formula & space group & case & method & remark & result \\
\hline
Cs2PtH4 & P42/mnm & holes & HSE06 with spin–orbit coupling & The holes are so heavy that they may hop rather than move in bands, which the calculation assumes & (S²σ/τ)_max at T = 300 K 5.5 ×10¹⁰ W/(m K² s); (S²σ/τ)_max at T = 600 K 4.4 ×10¹⁰ W/(m K² s); (S²σ/τ)_max at T = 900 K 3.3 ×10¹⁰ W/(m K² s) \\
ordered AgGe$_{0.5}$Si$_{0.5}$Te$_{2}$ & #42 & hole transport & r2SCAN with spin–orbit coupling & The undoped crystal's own electrons and holes change the coefficient by 10 μV/K or more up to 10¹⁸ per cm³ at 300 K, up to 10¹⁹ at 600 K and up to 10²⁰ at 900 K, and the second set's often at heavier doping and lower temperature too. Those values, of which some even have their sign reversed, hang on the gap, and on giving electrons and holes the same relaxation time. r2SCAN usually makes a gap too narrow. HSE06 gives these bands a gap of 0.41 eV & maximum PF/τ at 300 K with a Seebeck coefficient of at least 100 μV/K in magnitude 5.4 ×10¹⁰ W/(m K² s); maximum PF/τ at 600 K with a Seebeck coefficient of at least 100 μV/K in magnitude 28 ×10¹⁰ W/(m K² s) \\
Cu$_{2}$ZnGeTe$_{2}$S$_{2}$ & #5 & conduction electrons & HSE06 with spin–orbit coupling & - & (S²σ/τ)_max at T = 300 K 5.6 ×10¹⁰ W/(m K² s); (S²σ/τ)_max at T = 600 K 15 ×10¹⁰ W/(m K² s); (S²σ/τ)_max at T = 900 K 26 ×10¹⁰ W/(m K² s) \\
HfRuIrAl & F-43m & holes & r2SCAN with spin–orbit coupling & The undoped crystal's own electrons and holes change the coefficient by 10 μV/K or more up to 10¹⁹ per cm³ at 300 K, up to 10¹⁹ at 600 K and up to 10²⁰ at 900 K, and the second set's often at heavier doping and lower temperature too. Those values, of which some even have their sign reversed, hang on the gap, and on giving electrons and holes the same relaxation time. HSE06 gives these bands a gap of 0.49 eV & (S²σ/τ)_max at T = 300 K 3.7 ×10¹⁰ W/(m K² s); (S²σ/τ)_max at T = 600 K 15 ×10¹⁰ W/(m K² s); (S²σ/τ)_max at T = 900 K 35 ×10¹⁰ W/(m K² s) \\
Ca$_{3}$Cu$_{2}$Zn$_{2}$P$_{4}$ & #164 & conduction electrons & HSE06 with spin–orbit coupling & - & (S²σ/τ)_max at T = 300 K 14 ×10¹⁰ W/(m K² s); (S²σ/τ)_max at T = 600 K 44 ×10¹⁰ W/(m K² s); (S²σ/τ)_max at T = 900 K 76 ×10¹⁰ W/(m K² s) \\
antifluorite potassium chloroplatinate & Fm-3m & p-type carriers & r2SCAN with spin–orbit coupling & - & (S²σ/τ)_max at T = 300 K 15 ×10¹⁰ W/(m K² s); (S²σ/τ)_max at T = 600 K 20 ×10¹⁰ W/(m K² s); (S²σ/τ)_max at T = 900 K 21 ×10¹⁰ W/(m K² s) \\
CsTeF5 & Pnma & electrons & HSE06 with spin–orbit coupling & - & (S²σ/τ)_max at T = 300 K 4.1 ×10¹⁰ W/(m K² s); (S²σ/τ)_max at T = 600 K 11 ×10¹⁰ W/(m K² s); (S²σ/τ)_max at T = 900 K 16 ×10¹⁰ W/(m K² s) \\
SiTe$_{2}$ & #14 & conduction electrons & r2SCAN with spin–orbit coupling & The undoped crystal's own electrons and holes change the coefficient by 10 μV/K or more up to 10¹⁸ per cm³ at 900 K, and the second set's often at heavier doping and lower temperature too. Those values hang on the gap, and on giving electrons and holes the same relaxation time. r2SCAN usually makes a gap too narrow. HSE06 gives these bands a gap of 1.17 eV & (S²σ/τ)_max at T = 300 K 5.6 ×10¹⁰ W/(m K² s); (S²σ/τ)_max at T = 600 K 14 ×10¹⁰ W/(m K² s); (S²σ/τ)_max at T = 900 K 25 ×10¹⁰ W/(m K² s) \\
CsIO$_{3}$ & #160 & hole transport & HSE06 with spin–orbit coupling & - & (S²σ/τ)_max at T = 300 K 3.9 ×10¹⁰ W/(m K² s); (S²σ/τ)_max at T = 600 K 10 ×10¹⁰ W/(m K² s); (S²σ/τ)_max at T = 900 K 18 ×10¹⁰ W/(m K² s) \\
ThNI & #129 & conduction electrons & HSE06 with spin–orbit coupling & - & (S²σ/τ)_max at T = 300 K 9.1 ×10¹⁰ W/(m K² s); (S²σ/τ)_max at T = 600 K 26 ×10¹⁰ W/(m K² s); (S²σ/τ)_max at T = 900 K 46 ×10¹⁰ W/(m K² s) \\
CdBeTe$_{2}$ & #8 & conduction electrons & HSE06 with spin–orbit coupling & - & (S²σ/τ)_max at T = 300 K 17 ×10¹⁰ W/(m K² s); (S²σ/τ)_max at T = 600 K 53 ×10¹⁰ W/(m K² s); (S²σ/τ)_max at T = 900 K 93 ×10¹⁰ W/(m K² s) \\
ordered SrSe$_{0.25}$S$_{0.75}$ & #123 & hole transport & HSE06 with spin–orbit coupling & - & maximum PF/τ at 600 K with a Seebeck coefficient of at least 100 μV/K in magnitude 12 ×10¹⁰ W/(m K² s) \\